Compound, Case, Method, Remark, Shortest axis of the pseudocubic unit cell [Å], Intermediate pseudocubic lattice parameter [Å], "max(a_pc, b_pc, c_pc) [Å]"
polar orthorhombic (Pca21) ZrO2 with Si on 6.25% of the cation sites, "clamped to the polar phase's (111) plane at +1% biaxial strain, in its own lowest orientation, one quasi-random Zr30Si2O64 cell", r2SCAN+rVV10, not checked against measurements; the best-oriented polar phase is strongly distorted, 5.067, 5.080, 5.297
"antipolar orthorhombic (Pbca) HfO2 with Al on 6.25% of the cation sites and compensating vacancies on 1.56% of the O sites, with the dopants filling adjacent cation planes in turn, normal to the polar phase's c axis", "stress-free, Hf30Al2O63 cell", r2SCAN+rVV10, not checked against measurements, 4.978, 5.033, 5.190
"titanium-doped Hf0.5Zr0.5O2, antipolar orthorhombic phase (Pbca), dopant concentration 6.25% of cation sites", "clamped to the polar phase's (111) plane at -1% biaxial strain, in its own lowest orientation, one quasi-random Hf15Zr15Ti2O64 cell", r2SCAN, not checked against measurements, 4.994, 5.051, 5.224
antipolar orthorhombic (Pbca) Hf0.5Zr0.5O2 with Ga on 6.25% of the cation sites and compensating vacancies on 1.56% of the O sites, "clamped to the polar phase's (111) plane at +1% biaxial strain, in its own lowest orientation, one quasi-random Hf15Zr15Ga2O63 cell", r2SCAN+rVV10, not checked against measurements, 5.023, 5.085, 5.243
noncentrosymmetric orthorhombic Pca2₁ polymorph of HfO2, "clamped to the polar phase's (111) plane at -3% biaxial strain, in its own lowest orientation", LDA, not checked against measurements, 4.931, 4.945, 5.114
"Gd-doped, O-deficient tetragonal ZrO2 (P42/nmc) with Gd on 6.25% of cation sites and compensating vacancies on 1.56% of O sites", "clamped to the polar phase's (111) plane at -1% biaxial strain, in its own lowest orientation, one quasi-random Zr30Gd2O63 cell", r2SCAN+rVV10, not checked against measurements, 5.087, 5.100, 5.192
"germanium-doped ZrO2, antipolar orthorhombic phase (Pbca), dopant concentration 6.25% of cation sites", "clamped to the polar phase's (001) plane at -3% biaxial strain, in its own lowest orientation, one quasi-random Zr30Ge2O64 cell", PBEsol, not checked against measurements, 4.882, 5.121, 5.254
HfO2 in the tetragonal P42/nmc phase with 3.12% cerium substitution on the cation sublattice, "stress-free, one quasi-random Hf31CeO64 cell", PBEsol, -, 5.056, 5.056, 5.175